D03 Fe3Ga by DFT-r2SCAN -> largest atomic moment 2.71 μB, magnetisation 1.84 T, size of the spin polarisation at Fermi level 72 %, lead of parallel spins over the best other order 113 meV per magnetic atom; vs experiment: ordered moment 1.5 μB (for Fe, 298 K, site A)
Ti2Si (P6222) by DFT-r2SCAN -> largest atomic moment 0.23 μB, magnetisation 0.00 T, size of the spin polarisation at Fermi level 2 %
W5O12 (P2_1, monoclinic) by DFT-r2SCAN (remark: the magnetic order is undecided) -> largest atomic moment 0.24 μB, magnetisation 0.04 T, size of the spin polarisation at Fermi level 8 %, lead of parallel spins over the best other order -1 meV per magnetic atom
V2MnFe (Fm-3m, cubic) by DFT-r2SCAN -> largest atomic moment 2.89 μB, magnetisation 0.22 T, size of the spin polarisation at Fermi level 54 %